LiAl2SbO6 in Pmn2_1, no. 31 was studied in HSE06, where its calculated Eg^dir equals 5.46 eV.